Computed values

crystal & case & method & remark & mixing energy relative to isostructural Ga2SeS and Ga2SeTe sheets [meV/atom] \\
\hline
Ga6Se3TeS2 & sheet & DFT-r2SCAN & doubtful: the cell and its end members may not have kept one structure & -10.10 \\